Calculated properties

DD-PBE0 on HSE06 geometries gives Hf at the Si position complexed with As at the Si position (HfSi–AsSi) in alpha-quartz silica (charge 0, spin 1/2, about C1 symmetry, nucleus: Si with 4 O at 1.61 to 1.62 Å, 3.11 Å from the atom with the most spin) (remark: this charge is never the stable one) an integrated spin magnetization in the atom's Voronoi volume of 0.008 electrons.
LAK on r²SCAN geometries predicts that MgZnO2 in space group Pmc2₁ doped to 1.3×10²¹ cm⁻³ with F on the O sublattice (3.12% of sites) (ordered alloy, periodic array of neutral dopants, site beside 2 Mg and 2 Zn, at the undoped r2SCAN lattice, site symmetry m, no spin-orbit coupling) (remark: the same calculation in HSE06 missed its lab check; another form is close in energy, and other methods may prefer it) has a Burstein–Moss shift ΔE_BM (undoped host, rigid bands, same electron concentration) of 1.094 eV, an optical effective mass for the same electron doping modeled by a rigid Fermi-level shift in the undoped host of 0.505 m_e and a rigid-band unscreened plasma energy of the pristine host at equal electron density of 1.90 eV.
r²SCAN with a full core hole gives an O atom (of a hydroxyl; neighbours Zn at 1.99 Å (which has 4 O), Zn at 2.15 Å (4 O), Zn at 2.18 Å (5 O); H at 0.997 Å; 1.0 Å from the defect) at interstitial H (charge +1; as a hydroxyl; nearest metals Zn at 2.2 Å, Zn at 2.4 Å, Zn at 2.6 Å, Zn at 2.7 Å and In at 2.8 Å) in amorphous oxide of In and Zn in the atomic ratio 1:5 (1 eV smearing, energy calibration from the experimental ZnO peak position) (remark: such values missed their lab check; a learned potential made the glass) a photon energy at which the O K-edge absorption cross section first reaches 0.25 Mb of 533.60 eV, a normalized first moment of the O K-edge XAS spectrum over 528–548 eV of 539.29 eV, a location of the 1st of 2 maxima in the O K-edge absorption cross-section of 536.9 eV and an O K-edge photoabsorption peak location (no. 2 of 2) of 539.5 eV.
RPBE//r²SCAN+rVV10 gives the reaction Hf(NMe2)* + F* + Ga(NMe2)3(g) → Hf(NMe2)2* + GaF(NMe2)2(g) at a top Hf atom (originally bonded to 6 F) on HfOF2 in the amorphous phase (lateral cell area of 1.39 nm²) (remark: not checked against measurements; one site of one small amorphous model) a ΔE of ligand uptake of 0.81 eV.
ωB97M-V//ωB97X-D3(BJ) gives the reactant complex of the gas-phase oxidative addition Cu(hfac) + H2O → CuH(hfac)(OH) (singlet; hfac: hexafluoroacetylacetonate) (remark: not checked against measurements) an enthalpy minus the summed enthalpies of the isolated reactants, all at 298 K of -78.0 kJ/mol.
HSE06 gives interstitial Si complexed with a Bi substitutional (Si_i–Bi_Si) in c-silicon (total magnetic moment 1 μB for q = 0 and 0 μB for q = -1) (remark: it has rearranged away from the named sites; such values missed their lab check) a free-to-bound emission linewidth at 0 K (electron capture in charge state 0) of 0.06 eV and a full width at half maximum of the emission band at 0 K for hole capture at charge -1 of 0.06 eV.
r²SCAN+rVV10 gives β-Si3N4(0001) with 6.0 OH and 6.0 NH per nm², after adsorbing 5.3 HCl per nm² (1.50 nm² cell) (remark: a rebuilt layer, which a real surface needn't reach; the starting surface has a lower form) an average Bader atomic charge before the modification, for lifted surface Si bonded to 2 of the added Cl of 3.25 e and a mean Bader charge after the modification, lifted surface Si bonded to 2 Cl of the added atoms of 3.21 e.
HSE06 on r²SCAN+rVV10 geometries predicts that O-deficient orthorhombic Pca2_1 Hf0.5Zr0.5O2 with uncompensated vacancies on 1.56% of the O sites ((111) epitaxial film, biaxial strain of 0%, alloy modelled by one Hf16Zr16O63 SQS, spatially uniform switching via a tetragonal structure) (remark: not checked against measurements) has a ferroelectric switching barrier of 58.0 meV per formula unit.
r2SCAN gives one impact of a neutral 75 eV Ar atom on fluorinated monoclinic HfO2(-111), with 18.3 F per nm² (incident along the normal, aimed at a point 0.1 Å from the highest atom, which is F, on a line that passes 0.08 Å from F 1.8 Å above the top and 0.69 Å from Hf at the top, slab at 0 K) (remark: not checked against measurements; one trajectory, not a mean) a reaction energy for initial slab + free projectile → relaxed slab + outgoing species at rest of 8.16 eV.
harmonic transition-state theory on r²SCAN+rVV10//rev-vdW-DF2 gives the reaction SiCl* → Cl* + Si* on Si-terminated NbSi2(10-12) precovered with 3.9 N per nm² (simulation cell of 1.53 nm² in the surface plane) (remark: the same calculation in rev-vdW-DF2 missed its lab check on clean surfaces' barriers; the surface itself rearranges; the layer rearranges into a lower form than its reference; the layer has a lower arrangement that the search missed; the search may have missed a lower arrangement of the layer) a log10(k_rev/s⁻¹) at 300 °C, per site at unit coverages of 8.3.
r2SCAN predicts that Ge at the Ga position complexed with Al at the Ga position (GeGa–AlGa) in beta-gallium oxide (Ga site (6 × O, 1.94–2.07 Å) + Ga site (4 × O, 1.84–1.87 Å), q = +1) (remark: such values missed their lab check, which had only other elements) has an initial-state Ga 2p core-level binding-energy shift relative to the perfect crystal, averaged over 2 atoms 2.7 Å from the defect center of 0.48 eV, a Ga 2p XPS binding energy shift from the pristine host (initial-state approximation, one atom 4.0 Å away from the defect center) of 0.27 eV, a Ga 2p XPS binding energy shift from the pristine host (initial-state approximation, one atom 4.1 Å away from the defect center) of 0.49 eV, a Ga 2p XPS binding energy shift from the pristine host (initial-state approximation, one atom 4.3 Å away from the defect center) of 0.42 eV and a Ga 2p XPS binding energy shift from the pristine host (initial-state approximation, one atom 4.5 Å away from the defect center) of 0.25 eV.
ωB97M-V/SMD//B3LYP-D4 predicts that H2SO4 attack on a Ti(OH)3-OTi(OH)3 cluster representing TiO2 with Ti–O bond rupture in aqueous medium (microsolvated by 3 additional H2O, c(preassociated etchant) = 1 mol/L, entering ligand first adds to the metal center) (remark: this method missed its lab check; no saddle was found, so a constrained structure stands in for it; includes the metal's uptake of water; the metal may hold too few waters; forms with a further bridge, which can be much lower, were left out) has a ΔG_TS1 relative to the sum of the isolated reactants (Ti–O bond making, T = 25 °C) of -30.0 kJ/mol.